According to PET-OMat-S (machine-learned potential), NaLi2AgCl4 (No. 160) has a shear modulus (VRH average) of 11.27 GPa, a Young's modulus (Voigt–Reuss–Hill average) of 30.06 GPa and an ω_max(Γ) of the simulation cell of 347.8 1/cm.